First-principles data

Task: estimate the r²SCAN result for the (0001) surface of Sc2Zr4Pb2C5 in P-3m1.
Answer: specific surface energy 0.35 J/m2

Q: What does r²SCAN give for Li7AlNb2O10(11-1) surface in #13?
A: The specific surface energy is 1.01 J/m2.

Q: What does r2SCAN+rVV10 give for NaMg2InTe4(102) surface in #121?
A: The specific surface energy is 0.41 J/m2.

Task: estimate the r²SCAN result for Ba16TiOsW6O40(001) surface in #8 (remark: may be polar).
Answer: specific surface energy 0.57 J/m2

Task: estimate the r²SCAN result for BaPt2Sn(001) surface in #59.
Answer: specific surface energy 0.51 J/m2

Q: What does r2SCAN+rVV10 give for LaCuTeSe(0001) surface in #156 (remark: may be polar)?
A: The specific surface energy is 0.45 J/m2.

Q: What does r2SCAN+rVV10 give for La3CoC4(100) surface in #12 (nonmagnetic calculation)?
A: The specific surface energy is 1.32 J/m2.

Q: What does r²SCAN give for the (100) surface plane of Ca4Al6O12(O2) in #42 (remark: perhaps lowered by a distortion)?
A: The specific surface energy is 1.46 J/m2.